{"formula": "zinc-blende CdTe", "case": "bromine-on-tellurium substitution, with the pure elements as reservoirs", "xc": "DFT-HSE06", "remark": "not checked against measurements", "formation energy ΔE_f with the Fermi level at the center of the bandgap [eV]": -0.32, "favoured charge state with the Fermi energy at the middle of the band gap [e]": 1, "formation energy at the VBM for charge state +1 [eV]": -1.11}
{"formula": "YAl3N4", "sg": "Cm", "case": "vanadium (V, which isn't a vacancy) on Al's site, an ordered alloy, on the 2a site with 4 N neighbours at a mean 1.95 Å, with the pure elements as reservoirs", "xc": "r2SCAN with HSE06 band edges", "remark": "not checked against measurements", "formation energy ΔE_f with the Fermi level at the center of the bandgap [eV]": 0.95, "favoured charge state with the Fermi energy at the middle of the band gap [e]": 1}
{"formula": "Mg3CdTe4", "sg": "P-43m, No. 215", "case": "aluminum-on-cadmium substitution, an ordered alloy, with the pure elements as reservoirs", "xc": "rev-vdW-DF2 with HSE06 band edges", "remark": "not checked against measurements", "formation energy ΔE_f with the Fermi level at the center of the bandgap [eV]": -0.01, "favoured charge state with the Fermi energy at the middle of the band gap [e]": 1}
{"formula": "Zn4SeS3", "sg": "P-43m", "case": "As on S's site, an ordered alloy, with the pure elements as reservoirs", "xc": "DFT-HSE06", "remark": "not checked against measurements", "formation energy ΔE_f with the Fermi level at the center of the bandgap [eV]": 2.33, "favoured charge state with the Fermi energy at the middle of the band gap [e]": -1, "formation energy at the VBM for charge state +2 [eV]": 2.31, "formation energy at the VBM for charge state +1 [eV]": 2.37, "formation energy at the VBM for charge state 0 [eV]": 2.82, "formation energy at the VBM for charge state -1 [eV]": 3.85}
{"formula": "Ga3AlP4", "sg": "P-43m, No. 215", "case": "carbon-on-aluminum substitution, an ordered alloy, with the pure elements as reservoirs", "xc": "rev-vdW-DF2 with HSE06 band edges", "remark": "not checked against measurements", "formation energy ΔE_f with the Fermi level at the center of the bandgap [eV]": 4.49, "favoured charge state with the Fermi energy at the middle of the band gap [e]": 1}
{"formula": "Ga7AlAs8", "sg": "F-43m, No. 216", "case": "calcium-on-aluminum substitution, an ordered alloy, with the pure elements as reservoirs", "xc": "r2SCAN with HSE06 band edges", "remark": "not checked against measurements", "formation energy ΔE_f with the Fermi level at the center of the bandgap [eV]": 0.74, "favoured charge state with the Fermi energy at the middle of the band gap [e]": -1}
{"formula": "luzonite Ga3AlAs4", "sg": "P-43m", "case": "interstitial N, an ordered alloy, with the pure elements as reservoirs", "xc": "rev-vdW-DF2 with HSE06 band edges", "remark": "a lower state may be missing; not checked against measurements", "formation energy ΔE_f with the Fermi level at the center of the bandgap [eV]": 2.11, "favoured charge state with the Fermi energy at the middle of the band gap [e]": -1}
{"formula": "cubic ZnSe", "case": "potassium in an interstitial position, with the pure elements as reservoirs", "xc": "r2SCAN with HSE06 band edges", "remark": "a lower state may be missing; not checked against measurements", "formation energy ΔE_f with the Fermi level at the center of the bandgap [eV]": 1.25, "favoured charge state with the Fermi energy at the middle of the band gap [e]": 1}
{"formula": "InAl3P4", "sg": "P-43m", "case": "interstitial C, an ordered alloy, with the pure elements as reservoirs", "xc": "rev-vdW-DF2 with HSE06 band edges", "remark": "a lower state may be missing; not checked against measurements", "formation energy ΔE_f with the Fermi level at the center of the bandgap [eV]": 4.11, "favoured charge state with the Fermi energy at the middle of the band gap [e]": 1}
{"formula": "Al2SbAs", "sg": "P-4m2, No. 115", "case": "carbon in an interstitial position, an ordered alloy, with the pure elements as reservoirs", "xc": "rev-vdW-DF2 with HSE06 band edges", "remark": "a lower state may be missing; not checked against measurements", "formation energy ΔE_f with the Fermi level at the center of the bandgap [eV]": 3.56, "favoured charge state with the Fermi energy at the middle of the band gap [e]": 0.00}
{"formula": "galena (PbS)", "case": "iodine-on-sulfur substitution, with the pure elements as reservoirs", "xc": "r2SCAN+rVV10 with HSE06 band edges", "remark": "not checked against measurements", "formation energy ΔE_f with the Fermi level at the center of the bandgap [eV]": 0.63, "favoured charge state with the Fermi energy at the middle of the band gap [e]": 1}
{"formula": "MgZn7Se8", "sg": "F-43m, No. 216", "case": "copper in an interstitial position, an ordered alloy, with the pure elements as reservoirs", "xc": "rev-vdW-DF2 with HSE06 band edges", "remark": "a lower state may be missing; not checked against measurements", "formation energy ΔE_f with the Fermi level at the center of the bandgap [eV]": 1.26, "favoured charge state with the Fermi energy at the middle of the band gap [e]": 1}